Formula	System	Method	Remark	ΔE_seg (bulk Mo substitutional reference, negative = exothermic segregation) [eV]
Fe at the Σ19 (116)[1-10] symmetric tilt grain boundary in bcc Mo	Mo substitutional site, 2.3 Å off the boundary plane, 1 solute/0.61 nm²	r²SCAN	this method missed its lab check	-0.18
iron at the coincidence-lattice interface between the (001) faces of Mo and TiN	solute substitution for Mo at a distance of 1.8 Å from the interface plane, one solute per 0.79 nm², 8:9 surface-cell coincidence, 45° rotation, strain on TiN -0.7% and -0.7%	r²SCAN	not checked against measurements; an idealized interface, with no sites tried inside the TiN	-1.53